DFT results

LDA gives rock-salt silver chloride a bulk modulus of 70 GPa. Measurements on it find a bulk modulus of 44.2 GPa (single crystal, 298 K, from single-crystal elastic constants).